Calculated properties

| compound | space group | case | functional | remark | result |
|---|---|---|---|---|---|
| amorphous Al2O3 bearing 7.2 fluorine atoms per square nanometer | - | surface F atom (bonded to Al, and to Al of the adsorbate; 0.6 Å below the adsorbate-free surface's top heavy atom; one of 2 alike) beside reacted AlMe3 (split into C2H6Al (on F) and CH3 (on Al)), at a coverage of 0.90/nm² | r2SCAN on r2SCAN+rVV10 geometries | one small patch, and a learned potential made the glass; the surface is metastable, as it has a lower form; other products may be lower | Bader charge of F (ground state) -0.90 e; Bader charge of F (with the core hole, counting its charge) -0.08 e; range of the initial-state F 1s shifts over the like atoms (highest less lowest) 0.17 eV |
| clean (110) surface of RuAl | - | F atom (bonded to Ta, and to Ru of the surface; one of 2 alike) of intact adsorbed TaF5, at a coverage of 1.00/nm² | r2SCAN on r2SCAN+rVV10 geometries | - | Bader charge of F (ground state) -0.67 e; Bader charge of F (with the core hole, counting its charge) -0.02 e; adsorbate's gain of Bader electrons with the core hole (which overstates the charge transfer) 0.56 |
| α-cristobalite SiO2(101) with 4.9 single silanols per nm² | - | F atom (bonded to Nb) of intact adsorbed NbF5, coverage 0.61 per nm² | r2SCAN on r2SCAN+rVV10 geometries | - | Bader charge of F (ground state) -0.60 e; Bader charge of F (with the core hole, counting its charge) 0.07 e; adsorbate's gain of Bader electrons with the core hole (which overstates the charge transfer) 0.12 |
| hydroxylated m-HfO2(-111) slab with 2.3 singly coordinated and 2.3 bridge-bonded OH groups per nm² of surface | - | F atom (bonded to C; F-C 1.31 Å) of intact adsorbed hexafluorobutadiene, at a coverage of 0.76/nm² | r2SCAN on r2SCAN+rVV10 geometries | a bond of the surface opens | Bader charge of F (ground state) -0.65 e; Bader charge of F (with the core hole, counting its charge) 0.08 e; adsorbate's gain of Bader electrons with the core hole (which overstates the charge transfer) 0.15 |
| amorphous Si3N4 with 4.3 NH2 and 4.3 NH per nm² | - | F atom (in C4F5; bonded to C; F-C 1.37 Å; one of 3 alike) of reacted hexafluorobutadiene (split into C4F5 (on N) and F (on Si)), coverage 0.86 per nm² | r2SCAN on r2SCAN+rVV10 geometries | one small patch, and a learned potential made the glass; the surface is metastable, as it has a lower form; other products may be lower | Bader charge of F (ground state) -0.65 e; range of the initial-state F 1s shifts over the like atoms (highest less lowest) 0.76 eV |
| one fluorine atom introduced into the amorphous WN structure | - | in one cell, at the most stable site, with nearby atoms W 2.04, W 2.04, N 2.32, N 2.34 Å away | r2SCAN | a learned potential made the glass | Bader charge of F -0.72 e; rough partial volume of F 5.0 Å³; largest displacement of a host atom (one of N) 0.27 Å |
| Si | #227 | decohesion at a (111) layer of interstitial fluorine atoms, 1.95 F atoms/nm² (1 per 4 primitive surface cells), charge-neutral supercell, cleaved between atomic layers 2.36 Å apart, F on the relaxed cleavage surface | r2SCAN | - | Bader charge of F -0.86 e; shortest F-Si distance 1.615 Å; height of F above the outermost host atom 1.21 Å; magnetic moment of F 0.00 μB |
| bare amorphous InGaZnO4 substrate | - | F atom (bonded to Si, and to Zn of the surface) of intact adsorbed SiF4, at a coverage of 0.86/nm² | r2SCAN on r2SCAN+rVV10 geometries | one small patch, and a learned potential made the glass | Bader charge of F (ground state) -0.81 e; Bader charge of F (with the core hole, counting its charge) -0.03 e; adsorbate's gain of Bader electrons with the core hole (which overstates the charge transfer) 0.20 |
| Mo(110), with half a layer of O in threefold hollows (2×1) | - | F atom (bonded to 3 Mo of the surface; one of 2 alike) of reacted MoF6 (split into F4Mo (on Mo and O) and 2 × F (on Mo)), coverage 0.89 per nm² | r2SCAN on r2SCAN+rVV10 geometries | other products may be lower | Bader charge of F (ground state) -0.70 e; Bader charge of F (with the core hole, counting its charge) -0.06 e; adsorbate's gain of Bader electrons with the core hole (which overstates the charge transfer) 0.42 |
| clean (100) surface of TiN | - | F atom (in C5H2F5O2; bonded to C, and to Ti of the surface) of reacted hexafluoroacetylacetone (enol) (split into C5H2F5O2 (on Ti) and F (on Ti)), at a coverage of 0.86/nm² | r2SCAN on r2SCAN+rVV10 geometries | other products may be lower | Bader charge of F (ground state) -0.68 e; Bader charge of F (with the core hole, counting its charge) 0.01 e; adsorbate's gain of Bader electrons with the core hole (which overstates the charge transfer) 0.57 |
| adsorbate-free Ru(0001) | - | F atom (bonded to Si, and to Ru of the surface) of intact adsorbed SiMe3F, at a coverage of 0.99/nm² | r2SCAN on r2SCAN+rVV10 geometries | at best metastable, as a reacted form is lower | Bader charge of F (ground state) -0.87 e; Bader charge of F (with the core hole, counting its charge) -0.11 e; adsorbate's gain of Bader electrons with the core hole (which overstates the charge transfer) 0.23 |
| bixbyite In2O3 | - | F–Ga complex (F_O–Ga_In), charge +1, on the In site with 6 O at 2.13 to 2.23 Å, atom: F with 3 In at 2.18 to 2.28 Å, 1 Ga at 2.66 Å and 4 O at 2.71 to 2.80 Å, part of the defect | r2SCAN | - | Bader charge of F (ground state) -0.81 e |
| Si2N2O | Cmc21 | F on O's site next to O on N's site, charge 0, atom: F with 1 Si at 1.64 Å, part of the defect | r2SCAN | - | Bader charge of F (ground state) -0.88 e |
| adsorbate-free Ir(111) | - | F atom (bonded to Si; one of 2 alike) of intact adsorbed SiF2, at a coverage of 0.98/nm² | r2SCAN on r2SCAN+rVV10 geometries | - | Bader charge of F (ground state) -0.84 e; Bader charge of F (with the core hole, counting its charge) -0.06 e; adsorbate's gain of Bader electrons with the core hole (which overstates the charge transfer) 0.79 |
| distorted, bare (100) slab of cubic TaN | - | F atom (in F2S; bonded to S; one of 2 alike) of reacted SF6 (split into F2S (on Ta) and 4 × F (on Ta)), at a coverage of 0.65/nm² | r2SCAN on r2SCAN+rVV10 geometries | the thin slab distorts; the surface is metastable, as it has a lower form; other products may be lower | Bader charge of F (ground state) -0.65 e; Bader charge of F (with the core hole, counting its charge) 0.00 e; adsorbate's gain of Bader electrons with the core hole (which overstates the charge transfer) 0.86 |